Simulation summary

When MnVF4 (Cmmm) is calculated with r2SCAN+U, the magnetic moment per atom is 0.33 μB per atom.
We ran r2SCAN+rVV10 on C₄₂H₂₂N₈O₂ (C2) and found that its number of electrons in occupied 2p states per N atom is 3.4 and its band center ε_2p − E_VBM of occupied N states is -4.61 eV.
When the 99Ru Mössbauer spectrum of LaFeRuP2 (I-4m2) is calculated with r2SCAN, the isomeric shift of ruthenium referred to Ru metal is -0.28 mm/s, the signed quadrupole coupling constant (QCC) of Ru is 0.36 mm/s, the Vzz(Ru) is 4.61 ×10²¹ V/m² and the EFG asymmetry (Ru) is 0.04.
When Pd₇SnSi₂ (I4/mmm) is calculated with r2SCAN (remark: metallic, and in good metals electrons carry most of the heat), the ratio of bulk to shear moduli (K/G) is 2.97, the compressional wave velocity is 5.04 km/s, the S-wave velocity VS is 2.43 km/s, the mean sound velocity vm is 2.73 km/s, the Debye temperature θD is 326 K and the minimum lattice thermal conductivity is 0.88 W m⁻¹ K⁻¹.
When RbGeVI₆ (P312) is calculated with r2SCAN+U+rVV10, the nearest-neighbour V–I distance is 2.79 Å, the nearest-neighbour Ge–I distance is 2.96 Å and the nearest-neighbour Rb–I distance is 3.57 Å.
We ran r2SCAN on ScNi₄Zn (F4̄3m) and found that its imaginary part of the interband dielectric function at 3 eV is 10 and its imaginary part of the interband dielectric function at 5 eV is 8.5.
We ran r2SCAN+rVV10 on CuRhTe₄ (P2/m) and found that its interband ε2 averaged over 800–2500 nm is 28.
When CaCu₄Si₂ (I4/mcm) is calculated with r2SCAN, the volume is 14.6 A^3/atom.
When SrCdBiI (R3̄m) is calculated with r2SCAN+rVV10, the electron mass m* in the basal (ab) plane is 0.053 m₀ and the electron mass parallel to the c-axis is 5.8 m₀.
When Ti₈CoAu₃ (P4/mmm) is calculated with r2SCAN, the DOS(EF) is 0.47 per eV per atom.
When RbLi₂InBr₆ (R3̄) is calculated with r2SCAN+rVV10, the Vzz(Rb) is -3.37 ×10²¹ V/m², the EFG asymmetry (Rb) is 0.00, the unsigned quadrupole coupling constant (QCC) of Rb is 10.9 MHz, the maximum rubidium nuclear quadrupole resonance (NQR) frequency is 5.44 MHz, the Vzz(Li) is 0.006 ×10²¹ V/m² and the EFG asymmetry (Li) is 0.00.
We ran HSE06 on MgCo2S4 (Fd-3m) and found that its computed minimum vertical gap between the valence and conduction bands is 2.63 eV and its computed Eg (with SOC) is 1.92 eV.
We ran r2SCAN+rVV10 on LiY2Te3 (Immm) and found that its E_f is -1.55 eV/atom.
When LiLa₂Te₄ (P2₁/m) is calculated with r2SCAN+rVV10, the partial DOS of La 5d states at EF per eV and La atom is 0.11, the partial DOS of La 4f states at EF per eV and La atom is 0.038, the partial DOS of Te 5s states at EF per eV and Te atom is 0.004 and the partial DOS of Te 5p states at EF per eV and Te atom is 0.089.
We ran r2SCAN on La₄Ag₂S (C2/m) and found that its second-order elastic constant C44 is 19.4 GPa, its second-order elastic constant C55 is 19.8 GPa, its second-order elastic constant C66 is 21.9 GPa, its second-order elastic constant C15 is 1.3 GPa, its second-order elastic constant C25 is 0.2 GPa and its second-order elastic constant C35 is -0.2 GPa.
When SrCaSb2As2 (Pm) is calculated with r2SCAN+rVV10, the unsigned quadrupole coupling constant (QCC) of Ca is 0.432 MHz and the maximum calcium nuclear quadrupole resonance (NQR) frequency is 0.085 MHz.
We ran r2SCAN on Sc5Co4Ir (P4/mmm) and found that its logarithmic volume derivative of the magnetic moment is 1.97 and its modulus of hydrostatic compression is 113 GPa.
We ran r2SCAN on Ni₂PdPt₃ (P4/mmm) and found that its computed Eg is 0.00 eV.
When C22H24N4O4Zn (P-1) is calculated with r2SCAN+rVV10, the B0 is 14 GPa.
When Rh₆Zn₅B (Immm) is calculated with r2SCAN, the (ρλ)_max (worst transport axis) is 11.1 ×10⁻¹⁶ Ω m².
We ran r2SCAN on Ag₃InF₇ (Cm) and found that its number of electrons in occupied 2p states per F atom is 5.6 and its centroid of the occupied F 2p PDOS (EF = 0) is -3.97 eV.
When ScMo₂ (Fd3̄m) is calculated with r2SCAN, the nearest-neighbour spacing d(Mo–Mo) is 2.68 Å and the nearest-neighbour Sc–Mo distance is 3.14 Å.
When MgTiNiCu (F4̄3m) is calculated with r2SCAN, the lightness (L*) is 79, the a* coordinate in CIELAB color space is -7, the yellowness (b*) is 11 and the C*ab is 13.
When Sc2Mo2Ge2C (C2/m) is calculated with r2SCAN, the partial DOS of Sc 3d states at EF per eV and Sc atom is 0.25, the partial DOS of Mo 4d states at EF per eV and Mo atom is 0.40, the partial DOS of Ge 4s states at EF per eV and Ge atom is 0.011, the partial DOS of Ge 4p states at EF per eV and Ge atom is 0.072 and the partial DOS of C 2p states at EF per eV and C atom is 0.049.